Simulation summary

[r2SCAN] Mg1 Te2 Zn1 (space group P-4m2, tetragonal) (remark: signs depend on the cell's orientation): d31 coefficient for second-harmonic generation = -24.9 pm/V